DFT results

RPBE gives Sc diffusion in bulk hcp Ru (remark: the same calculation in r2SCAN missed its lab check) an energy of substitutional Sc relative to the lowest-energy Sc configuration there of 0.00 eV and an excess energy of the Sc_Ru–V_Ru defect complex over the most favorable Sc state there of 2.31 eV.